DFT results

When Li$_3$CdSi (lithium cadmium silicide) (Cmcm) is calculated with r²SCAN, the Im ε$_{inter}$ at ħω = 3 eV is 19 and the Im ε$_{inter}$ at ħω = 5 eV is 5.9.
We ran r²SCAN on Zr$_5$In$_2$Si$_2$ (zirconium indium silicide) (Cmce) and found that its Im ε$_{inter}$ at ħω = 0.5 eV is 52, its Im ε$_{inter}$ at ħω = 0.75 eV is 42, its Im ε$_{inter}$ at ħω = 1 eV is 34, its Im ε$_{inter}$ at ħω = 1.25 eV is 24, its Im ε$_{inter}$ at ħω = 1.5 eV is 23 and its Im ε$_{inter}$ at ħω = 2 eV is 20.